Computed values

P at the Σ17 (410)[001] symmetric tilt grain boundary in fcc Cu, one solute atom per 0.79 nm²; DFT-PBEsol (remark: only its sign in r2SCAN was checked against measurements); ΔW$_{sep}$ per solute atom (Rice-Wang), as-cleaved solute site, negative for embrittlement: -0.69 eV
Si substituting for Al at the coincidence interface of Al-terminated θ-CuAl2(001) with TiN(001), A = 0.72 nm² per solute, coincidence lattice of 1:4 surface meshes, azimuthal rotation 0°, TiN strained by 0.3% and 0.3%; RPBE (remark: the same calculation in r2SCAN missed its lab check; an idealized interface, with no sites tried inside the TiN); change in ideal work of separation per segregant atom, Rice-Wang thermodynamic model, segregant on the TiN fracture surface (negative if embrittling): 0.93 eV